Computed values

Calculations on KO3Cl phase II with LDA yield a directional harmonic mean hole mass ⟨1/mh*⟩⁻¹ of 2.405 m₀.
Calculations on antifluorite Li2Te (space group Fm-3m) with PBEsol yield a directional harmonic mean hole mass ⟨1/mh*⟩⁻¹ of 0.450 m₀.
With PBE+D3(BJ), we obtain for CdCl2-type CdBr2 (space group R-3m) (+1.5% uniaxial strain along [11-20]) (remark: doubtful) a directional harmonic mean hole mass ⟨1/mh*⟩⁻¹ of 1.238 m₀.
With PBEsol, we obtain for cubic CdF2 (at 9 gigapascals) a directional harmonic mean hole mass ⟨1/mh*⟩⁻¹ of 2.810 m₀.
Calculations on ZrO2 (space group P42/nmc) (+3% uniaxial strain along [110], other dimensions held) with mBJ (remark: doubtful) yield a directional harmonic mean hole mass ⟨1/mh*⟩⁻¹ of 1.545 m₀.
Calculations on AlB2N2P (space group I-4m2, no. 119) with PBEsol yield a directional harmonic mean hole mass ⟨1/mh*⟩⁻¹ of 0.370 m₀, a GH of 165.7 GPa, a VRH Young's modulus of 396.2 GPa, an elastic constant C11 of 469.8 GPa and an elastic constant C12 of 33.88 GPa.
Calculations on PbFCl-type BaFI with PBEsol (remark: doubtful) yield a directional harmonic mean hole mass ⟨1/mh*⟩⁻¹ of 0.861 m₀.
Calculations on rutile SnO2 (space group P42/mnm) (-1.5% biaxial strain in the (001) plane) with PBEsol+SOC yield a directional harmonic mean hole mass ⟨1/mh*⟩⁻¹ of 1.353 m₀.
Calculations on InAl2P2As (space group I-4m2, no. 119) (keeping the GaAl2P2As lattice) with PBEsol yield a directional harmonic mean hole mass ⟨1/mh*⟩⁻¹ of 0.268 m₀.
Calculations on zinc-blende AlAs (space group F-43m) (at 1.5 GPa) with rVV10 yield a directional harmonic mean hole mass ⟨1/mh*⟩⁻¹ of 0.220 m₀.
Calculations on rock salt SrTe (biaxial ε∥ = +1.6%, (001) plane) with LDA (VWN) yield a directional harmonic mean hole mass ⟨1/mh*⟩⁻¹ of 0.329 m₀.
With LDA, we obtain for NaLi7Se4 (space group P-43m) a directional harmonic mean hole mass ⟨1/mh*⟩⁻¹ of 0.596 m₀ and an E_mix (ref. Li2Se and Na2Se, both Fm-3m) of 26.24 meV per atom.